DFT results

Formula; Case; Theory; Remark; Removal energy of the most easily removed site found, with surface species providing any ligands [eV]
H-covered 4H-SiC(000-1) face (H:C = 1:1 in the top layer) after 9.2 H per nm² are replaced by Cl; removal of one surface atom as CCl4(g), 0.98 nm² surface cell; HSE06//r2SCAN+rVV10; "not checked against measurements; a rebuilt layer, which a real surface needn't reach; an upper bound; on the hexagonally stacked one of this polytype's two terraces"; 10.85
1.6 O per nm² adsorbed on fully Cl-capped Ge(111) (one Cl on every topmost Ge); removal of one surface atom as GeO(g), 1.25 nm² surface cell; r2SCAN+rVV10; "not checked against measurements; a rebuilt layer, which a real surface needn't reach; an upper bound"; 3.27